LAK on r2SCAN geometries gives an In atom (bonded to 5 O; 3.79 Å from the defect) at an O vacancy holding one H (charge +1; as H on metal; the missing O was bonded to 1 In, 1 Ga and 1 Zn; nearest metals In at 1.9 Å, Ga at 2.3 Å, Zn at 2.4 Å, In at 2.8 Å and In at 3.4 Å) in amorphous InGaZnO$_4$ (a-InGaZnO$_4$) (remark: such values missed their lab check, which had only other elements; a learned potential made the glass) a quadrupole coupling constant C_Q of ¹¹⁵In of -145 MHz.